gas-phase dissociation GeH3Et → GeH3 + C2H5 by CCSD(T)//ωB97X-D3(BJ) (remark: not checked against measurements) -> bond dissociation energy (BDE) at 0 K 3.19 eV
zinc blende Ga0.75Sc0.25N with Y on 8.33% of the cation sites, stress-free, one quasi-random Ga32Sc12Y4N48 cell by r²SCAN (remark: not checked against measurements) -> unit-cell edge length a 4.655 Å
dinickel silicide(001) (space group Pnma), outer planes as cut: Ni/Ni/Si/Ni at depths of 0.0/0.9/1.2/1.9 Å, axes: 5.0 × 3.7 × 7.0 Å by RPBE//rev-vdW-DF2 (remark: not checked against measurements) -> γ<sub>surf</sub> (at mid-range chemical potentials) 2.19 J m-2
gaseous SiEtCl, name: chloro(ethyl)silicon by ωB97X-D3(BJ) -> center–ligand internuclear distance R(Si–C) 1.889 Å, interatomic distance d(Si-Cl) 2.088 Å, C–Si–Cl angle 98 deg
amorphous Ga-Zn oxide (Ga:Zn = 1:1), Ga atom (bonded to 4 O and 1 H; to 4 O without the defect; 2.03 Å from the defect) at an O vacancy holding one H (charge +1; as H on metal; the missing O was bonded to 2 Ga and 1 Zn; nearest metals Zn at 1.9 Å, Ga at 2.1 Å, Ga at 2.2 Å, Ga at 3.2 Å and Zn at 3.2 Å) by r²SCAN (remark: such values missed their lab check; a learned potential made the glass) -> ⁷¹Ga NMR quadrupolar coupling parameter C_Q 21.4 MHz, asymmetry parameter η of the electric field gradient tensor 0.73
La-Nb co-doped m-HfO<sub>2</sub> (P21/c), 6.25 cat% La and 6.25 cat% Nb, stress-free, one quasi-random Hf28La2Nb2O64 cell by r²SCAN (remark: not checked against measurements) -> minimum pseudocubic lattice parameter 5.150 Å, middle pseudocubic lattice parameter 5.209 Å, maximum pseudocubic lattice parameter 5.333 Å
4H-silicon carbide, B-on-C substitution, 4H polytype, quasi-cubic (k) C site, neutral, 1 unpaired electron, 1e20 defects/cm³, averaged over directions by r2SCAN + T-matrix and Boltzmann transport (remark: this method missed its lab check; leaves out scattering by the defect's spin or reorientation; rough, as its electronic state depends on the k-points; the force constants are rough) -> relative lowering of the 300 K lattice thermal conductivity 50 %, excess thermal resistivity at 300 K 2.4 m K/kW
RuCp2 adsorbed on bare Si0.5Ge0.5(100), with buckled dimers (p(2×2)), coverage 0.82 per nm², intact by HSE06-D3//r2SCAN+rVV10 (remark: the same calculation in r2SCAN+rVV10 missed its lab check; partly dissociated, with a bond stretched by over 18%; one random arrangement of the alloy) -> adsorbate binding energy E<sub>b</sub> (more negative = stronger binding) -1.82 eV
tetragonal (P42/nmc) Hf0.5Zr0.5O2 with Y on 6.25% of the cation sites, Ge on 3.12% of the cation sites and compensating vacancies on 1.56% of the O sites, stress-free, one quasi-random Zr15Hf14Y2GeO63 cell by HSE06 (remark: not checked against measurements) -> minimum pseudocubic lattice parameter 5.086 Å, middle pseudocubic lattice parameter 5.086 Å, maximum pseudocubic lattice parameter 5.164 Å
post-reactive complex for MoO<sub>2</sub>Cl<sub>2</sub> + AlH<sub>3</sub> → MoH(O)<sub>2</sub>Cl + AlH<sub>2</sub>Cl (ligand exchange, gas phase), singlet by r2SCAN-D4//ωB97X-D3(BJ) (remark: not checked against measurements) -> enthalpy relative to the separated reactants at 298 K -142.1 kJ mol⁻¹
magnesium-doped wurtzite ZnO (16.7% of cation sites), (0001) film at +2% biaxial strain, one quasi-random Zn40Mg8O48 cell, uniform polarization reversal through the layered hexagonal structure by PBEsol (remark: the same calculation in r2SCAN+rVV10 missed its lab check; real films switch at far lower fields) -> intrinsic switching field from the maximum slope of the energy path, forward 16.4 MV/cm, backward intrinsic coercive field (maximum-slope estimate from the switching path) 16.6 MV/cm
reaction Rh(hfac)(CO)2(g) + 15/2 H2O2(g) → Rh(s) + 2 CF2O(g) + 5 CO2(g) + 7 H2O(g) + 2 HF(g), hfac: hexafluoroacetylacetonate by r2SCAN+rVV10//rev-vdW-DF2 (remark: this method missed its lab check, putting depositions too far uphill) -> reaction energy (electronic) -25.02 eV, thermodynamic driving force as ΔG of reaction at 200 °C, each gas at 1 bar -30.29 eV, thermodynamic driving force as ΔG of reaction at 300 °C, each gas at 1 bar -31.32 eV, thermodynamic driving force as ΔG of reaction at 400 °C, each gas at 1 bar -32.34 eV
Ru(0001) (clean surface), reaction HfCp(NMe2)3 → Hf(C5H5)(NMe2)2* + NMe2* (HfCp(NMe2)3 = (cyclopentadienyl)tris(dimethylamido)hafnium) at a full inhibitor layer of methanethiol (bound by MeSH → CH3S* + ½ H2; 6.3 per nm²), 1.57 nm² cell by optB88-vdW//r2SCAN+rVV10 (remark: not checked against measurements; from a constrained structure, not a true saddle) -> apparent activation energy relative to the separated reactants 3.21 eV, reaction barrier from the adsorbed state 4.04 eV, transition-state destabilization by the inhibitor (positive if raised), inhibited minus uninhibited surface at their respective best sites 4.91 eV
gallium nitride (space group P6<sub>3</sub>mc), Fe replacing Ga at the I<sub>2</sub> fault, (0001) plane,, charge 0 by PBEsol on r2SCAN geometries (remark: not checked against measurements) -> E<sub>seg</sub> at the site nearest the fault plane, negative for binding -0.017 eV, segregation energy at the lowest-energy site near the fault (negative = bound) -0.019 eV
gas-phase reaction Ta(NtBu)(NEtMe)3 → Ta(NtBu)H(NEtMe)2 + MeN=CHMe by r2SCAN-D4//PBE0-D3(BJ) (remark: not checked against measurements) -> ΔrH(298 K) 165.9 kJ mol⁻¹
gas-phase dissociative electron attachment e⁻ + 4-CF3C6H4NH2 → C6H6N (SMILES Nc1cc[c]cc1) + CF3⁻, parent molecule: 4-(trifluoromethyl)aniline by ωB97M-V//ωB97X-D3(BJ) (remark: not checked against measurements) -> minimum energy thermochemically required for the reaction at 0 K 3.11 eV
electron-induced heterolytic cleavage NbH<sub>2</sub> → NbH⁺ + H⁻ in the gas phase by r2SCAN-D4//ωB97X-D3(BJ) (remark: not checked against measurements) -> minimum energy thermochemically required for the reaction at 0 K 9.20 eV
wurtzite GaN(0001) sandwiched between short-circuited Ru(0001) electrodes, 8 cation planes thick, hcp Ru strained to fit the film, abrupt single-domain model by PBEsol on r2SCAN+rVV10 geometries (remark: the same calculation in r2SCAN+rVV10 missed its lab check; includes any change in the interface's bonding) -> electron barrier change ΔΦ<sub>n</sub> upon polarization switching (away from the electrode minus toward it) -0.53 eV
single Ga atom on freestanding graphene with a divacancy reconstructed into three pentagons and three heptagons by rev-vdW-DF2 on r2SCAN+rVV10 geometries (remark: the same calculation in r2SCAN+rVV10 missed its lab check) -> binding energy at the most stable site, relative to the free atom (positive = bound) 2.34 eV, E<sub>TS</sub> − E<sub>free</sub> atom for penetration through the sheet 3.23 eV, energy of the lowest-energy site referenced to the adatom on the pristine sheet -1.32 eV, saddle-point energy for permeation through the sheet, relative to an adatom on the pristine sheet 4.24 eV
an adlayer of atomic F on Mo/N-terminated β-Mo2N(001), 1.08 nm² cell by optB88-vdW//rev-vdW-DF2 (remark: not checked against measurements; lies above a mixture of thinner and denser layers in rev-vdW-DF2) -> mean formation energy per adsorbate at 7.4 per nm², against F<sub>2</sub>(g) -4.03 eV
electron ionization of gaseous Pt(C<sub>2</sub>H<sub>4</sub>)(CO)<sub>2</sub> with neutral loss of Pt(C<sub>2</sub>H<sub>4</sub>)(CO) to leave CO⁺ and 2 free electrons by ωB97M-V//ωB97X-D3(BJ) (remark: not checked against measurements) -> minimum energy thermochemically required for the reaction at 0 K 15.55 eV
gas-phase reaction As(nPr)3 → As(nPr)2 + nPr by r2SCAN-D4//PBE0-D3(BJ) -> BDE_298 239.1 kJ mol⁻¹
a (001) superlattice of anatase TiO2 and GeO2, 3 and 1 cation planes in turn, stress-free, space group P-4m2 by r2SCAN+rVV10 (remark: not checked against measurements) -> oxygen character of the valence-band-edge states 0.96, Ti-projected weight of the conduction band edge 0.98
elementary step Mo(N(CH<sub>3</sub>)<sub>2</sub>)4* → Mo(CH<sub>3</sub>NCH<sub>2</sub>)(N(CH<sub>3</sub>)<sub>2</sub>)3* + H* on the Si-covered Mo(110) surface (14.3 Si atoms nm⁻²), 1.75 nm² cell by RPBE//rev-vdW-DF2 (remark: includes a transfer of charge that depends on the cell, and is probably overstated) -> forward activation barrier from the adsorbed reactant 0.86 eV